compound  symmetry  functional  formation enthalpy [eV/atom]
CuSc₄AlTe₈  P-42m, No. 111  HSE06 hybrid DFT  -0.93
Ca₂Pd₄SiGeBi₂  Amm2, No. 38  BEEF-vdW  -0.54
Au₃AgZn₄  R-3m, No. 166  DFT (PBEsol)  -0.20
Ni₂Ga₂Si  P-3m1, No. 164  RPA@r²SCAN  -0.37
LaScSe₂O₂  Aea2, No. 41  r2SCAN meta-GGA  -2.63
Ba₂SrSiO₅  I4/mcm, No. 140  DFT (PBEsol)  -2.94
Ti₂RuZn  P4/mmm, No. 123  AM05  -0.47
Pd₂InTi  P4/mmm, No. 123  TPSS  -0.56